Simulation summary

Compound; Symmetry; Theory; Unscreened plasma frequency [eV]; rms electron group velocity at EF [×10⁵ m/s]; Product of resistivity and mean free path [×10⁻¹⁶ Ω m²]; Lowest plasma frequency ωp [eV]; ωp,max [eV]; ρλ product along the best axis [×10⁻¹⁶ Ω m²]
Cu₂Hf₄AsP; No. 6; r²SCAN; 3.94; 4.45; 14.5; 2.47; 5.51; 7.31
Mg2Zn5Ga3; Ibam; r²SCAN; 6.61; 10.9; 12.9; 4.57; 7.67; 9.87